Calculated properties

| Compound | Symmetry | System | Functional | Result |
|---|---|---|---|---|
| tetragonal FeIr2Cd3 | P4/mmm | on the lattice of FeIr2Al3 | MACE-MPA-0 (machine-learned potential) | lowest zone-center optical phonon frequency (negative if imaginary) 123.8 1/cm |
| trigonal WZrS2Se2 | P3m1 | - | rVV10 | lowest zone-center optical phonon frequency (negative if imaginary) 19.65 1/cm |
| tetragonal Hf4AuGa | I422 | - | PBEsol | lowest zone-center optical phonon frequency (negative if imaginary) 72.97 1/cm |
| In3Ga2As2P3 | R3m | - | r2SCAN | lowest zone-center optical phonon frequency (negative if imaginary) 37.31 1/cm; directionally averaged lattice thermal conductivity κL at 300 K 17.73 W/m·K; κL (⊥ c, 300 K) 19.65 W/m·K; isotopically pure lattice thermal conductivity κ_pure at 300 K, averaged over x, y and z 17.87 W/m·K |
| trigonal BaPbWO6 | P312 | - | r2SCAN | lowest zone-center optical phonon frequency (negative if imaginary) 28.71 1/cm; ε∞ (isotropic average) 4.521; direction-averaged n(0) 2.126 |
| trigonal SrInAlGe2 | P3m1 | - | HSE06 | lowest zone-center optical phonon frequency (negative if imaginary) 60.09 1/cm |
| cubic FeCoAl2 | Fm-3m | - | EAM (force field) | lowest zone-center optical phonon frequency (negative if imaginary) 192.9 1/cm |
| CsMg4PAs2 | P4/mmm | - | LDA | lowest zone-center optical phonon frequency (negative if imaginary) 46.78 1/cm |
| rhombohedral ZrTi3S8 | R-3m | at 3 GPa | PET-OMat-S (machine-learned potential) | lowest zone-center optical phonon frequency (negative if imaginary) -62.47 1/cm |
| tetragonal NaIn3P2Te2 | P-4m2 | - | PET-MAD-S 1.6 (machine-learned potential) | lowest zone-center optical phonon frequency (negative if imaginary) 30.85 1/cm |
| cubic Ti3Zn | Pm-3n | - | PBEsol | lowest zone-center optical phonon frequency (negative if imaginary) 150.4 1/cm; electron-phonon coupling constant λ 0.405; electron MFP at 300 K 4.143 nm |
| monoclinic Hf2SnSSe5 | Cm | +3% uniaxial strain along [010] | vdW-DF2 | lowest zone-center optical phonon frequency (negative if imaginary) 33.46 1/cm |
| AgCu2AuSn2 | I4mm | +5.4% shear strain between [110] and [001] | r2SCAN | lowest zone-center optical phonon frequency (negative if imaginary) 45.74 1/cm |
| Ga4TeS3 | P3m1 | -2.25% biaxial strain in the (0001) plane | rVV10 | lowest zone-center optical phonon frequency (negative if imaginary) 19.68 1/cm |
| trigonal Sn6SiC | P3m1 | - | r2SCAN | lowest zone-center optical phonon frequency (negative if imaginary) 28.77 1/cm |
| orthorhombic Zr2Ti3VO2 | Imm2 | -1.2% uniaxial strain along [010] | PBEsol | lowest zone-center optical phonon frequency (negative if imaginary) 142.5 1/cm |
| cubic Li6NO5I | F-43m | - | SevenNet-l3i5 (machine-learned potential) | lowest zone-center optical phonon frequency (negative if imaginary) 132.7 1/cm |
| tetragonal Ga2GeSe | I-42d | - | PBEsol | lowest zone-center optical phonon frequency (negative if imaginary) 62.34 1/cm; directionally averaged lattice thermal conductivity κL at 300 K 9.190 W/m·K; κL (⊥ c, 300 K) 9.355 W/m·K; lattice contribution to the c-axis thermal conductivity at 300 K 8.861 W/m·K; isotopically pure lattice thermal conductivity κ_pure at 300 K, averaged over x, y and z 9.416 W/m·K |
| tetragonal BeAg2GeTe4 | I-42m | on the lattice of BeAg2SnTe4 | PBEsol | lowest zone-center optical phonon frequency (negative if imaginary) 43.10 1/cm |
| rhombohedral KNa2Au3SbAs | R3m | - | LDA | lowest zone-center optical phonon frequency (negative if imaginary) 42.61 1/cm |
| orthorhombic PtAu5 | Cmmm | -1.2% biaxial strain in the (100) plane | SevenNet-l3i5 (machine-learned potential) | lowest zone-center optical phonon frequency (negative if imaginary) 50.38 1/cm |
| tetragonal Ir4RhAl5 | P4/m | - | PET-OMAD-S (machine-learned potential) | lowest zone-center optical phonon frequency (negative if imaginary) 107.1 1/cm |
| monoclinic SnSi7 | Cm | -0.8% biaxial strain in the (001) plane | r2SCAN | lowest zone-center optical phonon frequency (negative if imaginary) 74.76 1/cm |
| CaYTiPt2 | I-4m2 | - | PBEsol | lowest zone-center optical phonon frequency (negative if imaginary) 73.54 1/cm; phonon-induced electrical resistivity parallel to the basal plane at 300 K 58.05 μΩ·cm; phonon-limited electrical resistivity ρc at 300 K 65.73 μΩ·cm; electron-phonon coupling constant λ 0.390; electron MFP at 300 K 3.625 nm |
| triclinic Sb2AsBi9 | P1 | - | rVV10 | lowest zone-center optical phonon frequency (negative if imaginary) 27.55 1/cm |
| BaHfV2O8 | P-3m1 | +1% biaxial strain in the (10-10) plane | r2SCAN | lowest zone-center optical phonon frequency (negative if imaginary) 21.51 1/cm; ε∞ (isotropic average) 3.593; direction-averaged n(0) 1.896 |
| Ca2Sb2O7 | C2/m | - | SevenNet-0 (machine-learned potential) | lowest zone-center optical phonon frequency (negative if imaginary) 83.83 1/cm |
| trigonal Sc2O2Se | P-3m1 | -2% uniaxial strain along [0001] | rVV10 | lowest zone-center optical phonon frequency (negative if imaginary) 148.6 1/cm |
| Mg2Si | Fm-3m | +2.4% uniaxial strain along [001] | WC | lowest zone-center optical phonon frequency (negative if imaginary) 238.0 1/cm |
| tetragonal LaMo2Ga2C | P4/mmm | on the lattice of LaMo2Si2C | HSE06 | lowest zone-center optical phonon frequency (negative if imaginary) 139.1 1/cm |
| orthorhombic BaSrCaFeO5 | Imm2 | at 4 GPa | PBEsol | lowest zone-center optical phonon frequency (negative if imaginary) 92.20 1/cm |
| orthorhombic H5NBr2 | Imm2 | at 2 GPa | r2SCAN+D3(BJ) | lowest zone-center optical phonon frequency (negative if imaginary) 79.50 1/cm |